Computed values

PtAl₂ [Fm3̄m, no. 225], fluorite-type structure, uniaxial strain normal to (111), lateral lattice fixed; r2SCAN meta-GGA (remark: not checked against measurements); ideal strength under uniaxial strain (first maximum of the true stress) 22.7 GPa; engineering strain at the peak of the tensile stress–strain curve 21 %; ideal-strength-to-longitudinal-modulus ratio (σ_ideal/M) 0.109